With r2SCAN, we obtain for Sr2Ga2Bi (space group #65) a formation enthalpy of -0.66 eV per atom.

Calculations on BaTiAs2 (space group Cmcm) with SCAN+rVV10 yield a formation enthalpy of -1.09 eV per atom.

Calculations on HfSi (space group #216) with HSE06 (remark: doubtful: it includes the strain energy of another functional's geometry) yield a formation enthalpy of 0.52 eV per atom. Experimentally, HfSi (Pnma) has a formation enthalpy of -34 kcal/mol (298 K, listed as formation energy).

With PBEsol, we obtain for Lu8Fe2InGa5 (space group #139) a formation enthalpy of -0.42 eV per atom.